Computed values

With Boltzmann equation in the hybrid HSE06, we obtain for VNbO5 in Pnma, #62 a mean width of the phonons, as a share of their frequency, at 300 K by the Boltzmann equation in HSE06 of 12.75 %.

Calculations on ordered Mg0.5Zn0.5Te0.25Se0.75 in C2, #5 with HSEsol yield a computed least direct gap of 2.69 eV, a computed band gap with spin-orbit coupling of 2.51 eV, a density of 4.42 g/cm³ and an energy above competing phases of 52 meV/atom.

With DFT-r2SCAN, we obtain for NpCuS2 in P21/c, #14 a bulk modulus of 78 GPa.

Calculations on the CoMnAs (101) surface in Pnma, #62 with DFT-r2SCAN yield a work function of 4.17 eV.